First-principles data

Zr2Sn3S3Se7 in Cm, sheet, 1 layer
functional: rVV10
calculated band gap E_g: 0.00 eV

tetragonal C3 Hf1 Ti2 in I4/mmm
functional: MACE-MPA-0 (machine-learned potential)
mean atomic volume: 11.1 Å3/atom

tetragonal Co2 Ta1 Ti1 (110) surface in P4/mmm, 8.0 Å film
functional: HSEsol
work function φ: 4.38 eV

trigonal Hf1 Pt4 Se10 in P-3m1
functional: r²SCAN
N(E) within ~0.4 eV of E_F: 0.165 states/eV per atom

orthorhombic ordered Cd₀.₅Hg₀.₅Te (001) surface in Pnma, 6.0 Å film
functional: GGA-PBEsol
ionisation energy: 4.67 eV

Rb2CdCl2Br2 in I4/mmm, (100) surface, 10.4 Å film
functional: LDA
electron affinity (EA): 3.66 eV

hexagonal As1 Cu1 Sr1 (11-20) surface in P6₃/mmc, 8.4 Å film
functional: r²SCAN
ionisation energy: 3.46 eV

cubic perovskite BaMoO3 in Pm-3m, Ge substituting for Mo, 25% Ge
functional: MGGAC
N(E) within ~0.4 eV of E_F: 0.330 states/eV per atom